Crystal, Space group, Method, Shear modulus [GPa], Young's modulus [GPa]
RuTiO₄, P2₁/c, r²SCAN, 103, 270